{"formula": "the aqueous oxidation of the Si-H bond of Si(OH)F2-H by HO2⁻", "case": "3 further explicit waters, etchant at 1 mol/L, multistep oxidation", "xc": "LC-ωPBE-D3(BJ)/SMD//B3LYP-D4", "remark": "this method missed its lab check; the change with temperature is unreliable", "decadic logarithm of the Eyring–Polanyi rate per bond in s⁻¹ at 80 °C with etchant at 1 mol dm⁻³": -2.3}